Ga2BiSb [P-4m2] | PET-MAD-S 1.6 (machine-learned potential) | energy of mixing from GaSb and GaBi in the F-43m structure: 9.340 meV/atom